Calculated properties

With r2SCAN+rVV10 with HSE06 band edges, we obtain for the S self-interstitial in stibnite Sb₂S₃ (in the growth that favours it most) (remark: further charges may be stable) a midgap formation energy of 0.99 eV.

With r2SCAN+rVV10 with HSE06 band edges, we obtain for a Te vacancy in ordered CdTe₀.₇₅S₀.₂₅ (Pmm2, no. 25) (site 1c at 0.5 0 0.27, in the growth that favours it most) (remark: further charges may be stable) a midgap formation energy of 1.48 eV.

With r2SCAN+rVV10 with HSE06 band edges, we obtain for a Zn-on-Ag antisite in AgZn₂AlTe₄ (I4̄2m, no. 121) (in the growth that favours it most) (remark: further charges may be stable) a midgap formation energy of 0.52 eV.

With r2SCAN+rVV10 with HSE06 band edges, we obtain for Dy on Mg's site in Mg2TeS (P3m1) (site 1a at 0 0 0, in the growth that favours it most) (remark: further charges may be stable) a midgap formation energy of 0.07 eV.